amorphous InGaZnO4 of low density (5.53 g/cm³), 9 non-hydroxyl O atoms (those within 4 Å of the defect) at interstitial H (charge +1; as a hydroxyl; nearest metals Zn at 2.3 Å, Ga at 2.4 Å, Zn at 2.8 Å, Zn at 2.9 Å and Zn at 3.1 Å); r2SCAN (remark: not checked against measurements; a learned potential made the glass; without the cell's charged background, about 0.2 eV higher per unit of positive charge); mean initial-state O 1s binding-energy shift (relative to the same atoms without the defect): 0.15 eV